Within HSE06 on r²SCAN geometries, an H atom (nearest O at 0.982 and 2.42 Å; its O has Ga at 1.92 Å (which has 3 O), In at 2.13 Å (6 O)) at an O vacancy with one H 3.1 Å away (charge 0; as a hydroxyl; the missing O was bonded to 1 In and 2 Ga; the metals nearest to the vacant site are Ga at 1.5 Å, Ga at 1.5 Å, Ga at 3.0 Å, In at 3.0 Å and In at 3.4 Å) in amorphous In-Ga mixed oxide with a molar In-to-Ga ratio of 1:5 (remark: a learned potential made the glass; this form is never the stable one in HSE06) is found to have a local s spin magnetization inside the PAW sphere of -0.005 electrons.

An O atom (bonded to 2 In and 1 Ga at 1.86 to 2.12 Å) in amorphous multicomponent oxide with In, Ga and Zn cations in a mole ratio of 4:1:1 (quenched structure 7, no defects) was studied in LAK on r²SCAN geometries (remark: such values missed their lab check; a learned potential made the glass), where its electric quadrupole coupling constant C_Q of the O-17 nucleus equals 3.77 MHz.

Within transition-state theory with Eckart tunneling on ωB97M-V//ωB97X-D3(BJ), the gas-phase proton-transfer reaction RhCl3 + HBr → RhBrCl2 + HCl (remark: this method missed its lab check on rates; a ground state's spin is unsure; overstated, as the saddle lies below the reactants) is found to have a log10 of the per-collision reaction probability at 100 °C in the high-pressure limit of -1.0, a log10 of the per-collision reaction probability at 200 °C in the high-pressure limit of -1.5, a log10 of the per-collision reaction probability at 300 °C in the high-pressure limit of -1.9 and a log10 of the per-collision reaction probability at 400 °C in the high-pressure limit of -2.1.

an unsupported 6-cation-layer (001) slab cleaved from ferroelectric o-ZrO2 (Pca21) (polar axis along c, 1×2 supercell, positive face with 2 added OH⁻ and negative face with 2 added H⁺, 1 substitutional La on Zr and 1 substitutional F on O per 53 Å² cell, dopants in the outermost cation plane on the positive side) was studied in r²SCAN+rVV10 (remark: not checked against measurements), where its shortest La–F distance equals 2.64 Å and its mean per-bond change in bond vector at large distances from the dopants equals 0.01 Å.

Within r²SCAN ΔSCF on r²SCAN+rVV10 geometries, a surface Si atom (bonded to 4 Si, and to Ru of the adsorbate; 1.9 Å below the adsorbate-free surface's top heavy atom) beside reacted RuO4 (split into HO3Ru (with H from the slab, on Si) and O (on Si)) on H-capped Si(110) with H bonded 1:1 to the top-layer Si atoms (θ = 0.80 nm⁻²) (remark: its lab check passed, but had no case like this; other products may be lower) is found to have a binding energy Eb of the silicon 2p3/2 level with respect to the vacuum level of the surface without adsorbates (calibrated to one measured line) of 104.12 eV, a silicon 2p3/2 core-electron binding energy shift (ΔCEBE) from the same level in the substrate of 0.23 eV, a Si 2p3/2 initial-state shift vs. the substrate line of 0.41 eV and a final-state component of the Si 2p3/2 CLS (referenced to the substrate line) of -0.18 eV.

Vacancy-mediated Re diffusion in NV in #187 (replacing vanadium, with a vanadium-site vacancy as its partner) was studied in optB86b-vdW on r²SCAN geometries (remark: the same calculation in r2SCAN missed its lab check), where its activation energy of diffusion at a fixed vacancy concentration equals 2.48 eV.

An O atom (bonded to 4 In at 2.11 to 2.53 Å) in amorphous In-Ga mixed oxide with a molar In-to-Ga ratio of 2:1 (quenched structure 4, no defects) was studied in r²SCAN with semicore states (remark: such values missed their lab check; a learned potential made the glass), where its electric quadrupole coupling constant C_Q of the O-17 nucleus equals 2.69 MHz.

Within LAK on r²SCAN geometries, an O atom (bonded to 3 In and 1 Zn; 3.06 Å from the defect) at an O vacancy holding two H (charge +2; as one H on metal and a hydroxyl; the missing O was bonded to 2 In and 2 Zn; nearest metals In at 2.1 Å, Zn at 2.1 Å, Zn at 2.4 Å, In at 2.8 Å and Zn at 3.0 Å) in amorphous In-Zn mixed oxide with a molar In-to-Zn ratio of 1:2 (remark: such values missed their lab check; a learned potential made the glass) is found to have an electric quadrupole coupling constant C_Q of the O-17 nucleus of -2.02 MHz.

Interstitial O (charge -2; 1.1 Å into the amorphous HfO2 from the interface; nearest its centre are O at 0.0 Å, Si at 1.6 Å and Hf at 2.0 Å) in a stack of a-HfO2 on a-SiO2 was studied in PBEsol on HSE06 geometries (remark: atoms' shifts narrowly missed their lab check; one small model of the interface), where its defect-induced initial-state Si 2p CLS of a single atom at 1.6 Å from the centre of the defect equals -1.38 eV, its defect-induced initial-state Hf 4f CLS of a single atom at 2.0 Å from the centre of the defect equals -0.89 eV, its defect-induced initial-state Hf 4f CLS of a single atom at 2.3 Å from the centre of the defect equals -0.81 eV, its defect-induced initial-state O 1s CLS of a single atom at 2.4 Å from the centre of the defect equals -1.09 eV, its initial-state O 1s core-level shift (CLS) in binding energy due to the defect for a single atom at 2.5 Å from its centre (lower in value of 2 inequivalent sites there) equals -0.79 eV and its defect-induced initial-state O 1s binding-energy shift for one atom 2.5 Å from the defect center (higher-valued of 2 site types at that distance) equals -0.64 eV.

Within r²SCAN+rVV10, the reaction H2O → OH* + H* (dissociative adsorption) on unpassivated Cu(110) surface (1.08 nm² surface cell) is found to have a TS bond length of the H–O bond that is cleaved of 1.39 Å and a lower bound on ν_imag at the transition state of 1350 cm^-1.

Within r2SCAN, a B-on-Ga substitution adjacent to a missing N atom in GaN (charge state +1, C_3v symmetry) is found to have a mean B–N distance (defect B to 3 N neighbours) of 1.529 Å and a net spin magnetic moment of 0 Bohr magnetons.

Re on Ga's site in Ga7AlAs8 in F-43m (an ordered alloy, on the 4a site with 4 As neighbours at a mean 2.46 Å) was studied in HSE06, where its d_min(Re–As), q = +1 equals 2.40 Å, its rhenium displacement from the lattice site in the +1 charge state equals 0.03 Å, its d_min(Re–As), q = 0 equals 2.39 Å and its rhenium displacement from the lattice site in the 0 charge state equals 0.00 Å.

Within HSE06 on r²SCAN geometries, an Ti atom inserted into amorphous Al2O3 (net charge +4, Fermi energy at midgap, cell average over ground-state sites) (remark: not checked against measurements; a learned potential made the glass) is found to have a solution energy with a gas-phase Ti atom as reference of -5.73 eV.

Within r²SCAN (VASP), Ca on B's site at the coherent twin boundary on (111) in BP in F-43m (a rotation twin, charge -1, relative to its site in the bulk on the polar fault's lower-energy side) (remark: not checked against measurements; uncertain by about 0.005 eV from the potential step across the fault) is found to have a relative defect energy ΔE at a hexagonal (h) site 1.0 Å from the fault mid-plane towards the anion-polar face of -0.028 eV, a site energy at 1.6 Å from the fault center toward the cation face (cubic stacking) of -0.475 eV, an E_site (cubic stacking, 3.6 Å from the fault midplane toward the anion face) of 0.216 eV, a site energy at 4.3 Å from the fault center toward the cation face (cubic stacking) of 0.018 eV and a site energy at 6.9 Å from the fault center toward the cation face (cubic stacking) of -0.018 eV.

Within RPBE//rev-vdW-DF2, the reaction Al(C2H5)3* → Al(C2H5)2* + C2H5* on Al/Ni-terminated NiAl(110) precovered with 3.0 Me-amd per nm² (1.64 nm² cell, Me-amd: N,N'-dimethylacetamidinate) (remark: the barrier may be too high, as the path starts above the reactants' lowest state; it binds differently on the clean surface; the clean surface's cell may differ in width) is found to have an ETS(covered) − ETS(clean), both relative to the gas phase of 4.60 eV.

Within r²SCAN on HSE06 geometries, N on O's site next to Sn on Hf's site in monoclinic HfO2 in P21/c (charge +2, spin 1/2, on the O site with 3 Hf at a mean 2.08 Å, about C1 symmetry, nucleus: O with 1 N at 1.39 Å and 3 Hf at 2.25 to 2.28 Å, 1.39 Å from the atom with the most spin) (remark: in a test radical the isotropic part was over 25% off the all-electron value) is found to have a ¹⁷O Fermi contact term of -23.4 MHz and an axial component of the ¹⁷O hyperfine tensor, (A∥ − A_iso)/2 of -20.7 MHz.

Within LAK with a full core hole on r²SCAN geometries, an O atom (neighbours Zn at 1.94 Å (which has 4 O), Zn at 1.95 Å (4 O), In at 2.11 Å (5 O); 3.9 Å from the defect) at an O vacancy (charge 0; the missing O was bonded to 1 In and 3 Zn; nearest metals Zn at 1.6 Å, Zn at 2.1 Å, Zn at 2.3 Å, In at 2.6 Å and Zn at 3.3 Å) in amorphous In-Zn mixed oxide with a molar In-to-Zn ratio of 1:5 (convolved with a 1 eV broadening function, energies calibrated on the observed peak of ZnO) (remark: such values missed their lab check; a learned potential made the glass) is found to have an O K-edge absorption threshold (taken at a cross-section of 0.25 Mb) of 531.03 eV, a spectral centroid Ec of the oxygen K-edge absorption in the range 528 to 548 eV of 538.42 eV, an O K-edge XANES peak energy (peak 1 of 3) of 534.3 eV, an O K-edge XAS peak position (peak 2 of 3) of 537.6 eV and a position of the 3rd of 3 oxygen K-edge X-ray absorption peaks of 543.4 eV.

Within a mean-field microkinetic model on r²SCAN+rVV10//rev-vdW-DF2 (worse than guessing on published processes), plasma-free ALD of Ni metal on Ni(111) by successive pulses of Ni(CO)4, CH3CH2I and H2 (doses: 10 Pa for 2 s then 100 Pa for 10 s then 100 Pa for 10 s, with 5 s purges) (remark: this model missed its lab check; the model has no sink for the precursor's carbon, so any that stays limits growth; unlimited, CVD-like growth from an endless supply of gas, with solid C favoured) is found to have a net number of Ni atoms deposited per unit area per cycle at 100 °C of 1.2 atoms/nm² and a net number of Ni atoms deposited per unit area per cycle at 200 °C of 870 atoms/nm².

Within HISS, N_O-H complex near the a-SiO2/a-InGaZnO4 interface (6.3 Å from interface 2 on the amorphous InGaZnO4 side) (remark: one site in one model; the passivant doesn't stay bonded at the defect; includes a wider rearrangement of the stack; an unsure charge correction; the same calculation in HSE06 missed its lab check) is found to have an Et − Ev (+6/+2), a-InGaZnO4 of 2.43 eV.

Within PBEsol, the band of the C-H stretch of CH3 bonded to Ru and Si (the highest in wavenumber of 3 such; 2 modes per cell) at the reacting site before the step Cl* + SiMe3* → SiMe3Cl (earlier: SiMe3Cl dissociates at its bond to Cl) on bare Ru(0001) (1.0 nm² cell) (remark: not checked against measurements) is found to have an IR band intensity per simulation cell (electric field along the surface normal) of 2.4 km/mol.

Within RPBE//rev-vdW-DF2, SiH3CH3 adsorbed on Si-terminated Mo3Si(110) precovered with 5.9 I per nm² (1.35 nm² cell) (remark: the same calculation in rev-vdW-DF2 missed its lab check on clean surfaces) is found to have an adsorption energy ΔE_ads (exothermic negative) of 0.11 eV.

Within r²SCAN+rVV10, the Se_S–V_S complex with the vacancy across the layer in free-standing monolayer 2H-WS2 (remark: a lower bound, as the guest's own compounds aren't counted; not checked against measurements) is found to have a neutral defect formation energy under W-rich conditions, with μ_Se referenced to solid Se of 1.07 eV and a neutral defect formation energy under S-rich conditions, with μ_Se referenced to solid Se of 3.62 eV.

Within LAK on r²SCAN geometries, an In atom (bonded to 5 O and 1 H; to 6 O without the defect; 2.22 Å from the defect) at an O vacancy holding one H (charge +1; as H on metal; the missing O was bonded to 3 In and 1 Ga; nearest metals In at 2.1 Å, In at 2.3 Å, In at 2.3 Å, Ga at 2.4 Å and Ga at 3.7 Å) in amorphous multicomponent oxide with In, Ga and Zn cations in a mole ratio of 3:2:1 (remark: such values missed their lab check, which had only other elements; a learned potential made the glass) is found to have a C_Q(¹¹⁵In) of 216 MHz.

Within r2SCAN, the complex of substitutional Si_Mo with off-centre F_Mo in Mo in #229 (cell with 108 lattice sites, actual separation 3.34 Å, nominal site separation 2.73 Å, 1 bridging host atom, F 5-fold coordinated to Mo) is found to have a relaxation volume difference ΔΩ_rel (pair minus sum of isolated defects) of 0.2 Å³, a largest displacement among the host lattice atoms of 0.10 Å, a Bader charge on Si of -0.54 e, a d_min(Si-Mo) of 2.70 Å, an off-center displacement of Si of 0.09 Å and a Bader charge on F of -0.80 e.

a Si vacancy with added 4 H near the interface of HfO2 on Si(001) (interface 1 (HfO2 on the upper Si(001) face), 3.1 Å into the Si) was studied in r2SCAN (remark: one site in one model; includes a wider rearrangement of the stack; its rebonding leaves an atom further out short of a bond; its depth differs with its charge; not checked against measurements), where its Eb relative to 4 free H atoms (positive if bound), at fixed charge q = +2 equals 11.21 eV and its Eb(4 H), free-atom reference, positive if bound, EF at EV(Si) equals 11.21 eV.

Those unreacted O-H bonds that were held in place (1 per cell) around the step O-H* + HfCl4 → O-HfCl3* + HCl on dried amorphous SiO2, with strained, exposed Si and 1.4 free OH per nm² (1.5 nm² cell) was studied in finite-field PBEsol (remark: not checked against measurements; one small patch, and a learned potential made the glass; each bond is taken as a local mode), where its ΣI_IR of their stretches (before the step, E ∥ surface normal) equals 0.0 km/mol.

The band of the rock of CH3 bonded to N (the 2nd highest in wavenumber of 3 such; one mode per cell) at the reacting site after the step SiMe3(NMe2) → SiMe3* + NMe2* on bare β-Ga2O3(010) (1.4 nm² cell) was studied in PBEsol (remark: not checked against measurements; the product may have lower forms; rough, from few k-points), where its in-plane infrared intensity Ix + Iy per cell equals 4.5 km/mol.

An Al-on-Ti substitution adjacent to a F-on-O substitution in rutile (O2Ti) (charge +1, spin 1/2, about C1 symmetry, nucleus: Al with 5 O at 1.85 to 1.94 Å and 1 F at 1.92 Å, part of the defect, 1.94 Å from the atom with the most spin) was studied in HSE06, where its net spin within the atom's Voronoi cell equals -0.006 electrons, its integrated s spin density inside the atomic PAW sphere equals -0.002 electrons, its spin-up minus spin-down p occupation in the atom's PAW sphere equals -0.004 electrons and its atomic d spin population ρd (PAW sphere) equals -0.001 electrons.

The O atom (of those within 4 Å) whose 1s level changes most at an O vacancy (charge +2) in amorphous multicomponent oxide with In, Ga and Zn cations in a mole ratio of 3:1:2 was studied in LAK ΔSCF on r²SCAN geometries (remark: not checked against measurements; a learned potential made the glass; without the cell's charged background, about 0.2 eV higher per unit of positive charge; some sites aren't minima in HSE06; some sites include a lasting rearrangement of the glass), where its O 1s ⟨ΔEb⟩ over 29 sites (zero at the mean O binding energy of the film without defects) equals 0.44 eV, its O 1s BE shift vs. the defect-free film's O mean (lowest of 29 sites) equals -0.46 eV, its O 1s core-level shift (CLS) from the mean O 1s BE of the defect-free film, maximum across 29 sites equals 1.23 eV, its O 1s XPS binding-energy shift from the element's average in the defect-free film (mean over the 6 sites with a bonding environment of 2 In, 1 Ga and 1 Zn) equals 0.58 eV and its mean O 1s binding-energy shift of the 5 sites coordinated by 2 In and 2 Zn, referenced to the mean for O in the defect-free film equals 0.50 eV.

Within r²SCAN ΔSCF on r²SCAN+rVV10 geometries, a C atom (bonded to H, N and C; one of 2 alike) of intact adsorbed pyridine on OH-terminated α-Al2O3(1-102) with terminal and bridging OH densities of 4.1 and 4.1 nm⁻², respectively (θ = 0.82 nm⁻²) is found to have a binding energy Eb of the carbon 1s level with respect to the vacuum level of the surface without adsorbates (calibrated to one measured line) of 290.71 eV.

A Ga atom (bonded to 5 O; 3.73 Å from the defect) at interstitial H (charge +1; as a hydroxyl; nearest metals Ga at 2.3 Å, Ga at 2.5 Å, Ga at 2.5 Å, Ga at 2.9 Å and Zn at 3.0 Å) in amorphous In-Ga-Zn oxide (In:Ga:Zn = 2:3:1) was studied in HSE06 on r²SCAN geometries (remark: such values missed their lab check; a learned potential made the glass; includes a lasting rearrangement of the glass), where its C_Q (e²qQ/h) of ⁷¹Ga equals 14.8 MHz.

Within PBEsol ΔSCF on HSE06 geometries, a Ga atom (bonded to 3 N at 1.91 to 1.93 Å and 1 F at 1.91 Å; bonded to the added F; 1.1 Å into the GaN from the interface at the Ga face (0001) of GaN) at an O vacancy with added 2 F (charge 0; 0.7 Å into the amorphous Al2O3 from the interface at the Ga face (0001) of GaN) in a stack of Al2O3 on GaN(0001) (remark: atoms' shifts narrowly missed their lab check; one small model of the interface; the glass has partly ordered) is found to have a Ga 2p core-level shift relative to the same atom in the defect-free structure of 0.44 eV, a Ga 2p core-level shift in the initial-state approximation, with respect to the same atom in the absence of the defect of 0.35 eV and a final-state term of ΔEB(Ga 2p) relative to the same atom in the defect-free model of 0.09 eV.